When BaTeS3 (space group Pnma) is calculated with PBEsol, the E<sub>f</sub> is -0.95 eV atom⁻¹.

We ran r²SCAN+rVV10 on TiVNi<sub>2</sub>Si<sub>4</sub> (space group I4/mmm, No. 139) (remark: doubtful: it includes the strain energy of another functional's geometry) and found that its E<sub>f</sub> is -0.41 eV atom⁻¹.